DFT results

SiO2(101) (α-cristobalite, 4.9 single silanols/nm²), reaction O-Ta(OEt)4* + H2O → O-Ta(OH)(OEt)3* + EtOH (co-reactant's ligand exchange; following O-H* + Ta(OEt)5 → O-Ta(OEt)4* + EtOH; the grafted Ta is bonded to one O and one OH of the surface), computational cell spanning 1.63 nm^2 by RPBE//r2SCAN+rVV10 (remark: r2SCAN+rVV10 missed its lab check on barriers) => reaction barrier with respect to the adsorbed initial state 0.20 eV, energy of the activated complex with the isolated reactants taken as zero -0.15 eV, E(TS) − E(adsorbed products) 0.12 eV